Simulation summary

We ran r2SCAN on the copper gold indium sulfide CuAuIn2S4 (space group Fmm2) (temperature: 300 K) and found that its third- to second-order force ratio F3/F2 in percent at classical thermal displacements is 23, its percent 4-phonon contribution to τ⁻¹ of heat-carrying phonons is 11 and its percentage of lattice thermal conductivity from wave-like tunnelling is 4.
We ran r²SCAN + SOC on conduction electrons in TeOF2 (space group P2_1) and found that its S (300 K, doping 1e+18 cm⁻³) is -604 μV K⁻¹, its S (300 K, doping 1e+19 cm⁻³) is -406 μV K⁻¹, its S (300 K, doping 1e+20 cm⁻³) is -214 μV K⁻¹ and its S (300 K, doping 1e+21 cm⁻³) is -69 μV K⁻¹.
We ran r²SCAN+rVV10 on Rb2SeCl6 (space group Fm-3m) (at 300 K) and found that its third- to second-order force ratio F3/F2 in percent at classical thermal displacements is 20, its percent 4-phonon contribution to τ⁻¹ of heat-carrying phonons is 26 and its percentage of lattice thermal conductivity from wave-like tunnelling is 21.
We ran r²SCAN+rVV10 on 1T-TiS2 (space group P-3m1) (at 300 K) and found that its isochoric heat capacity per unit volume is 1.91 MJ/(m³ K).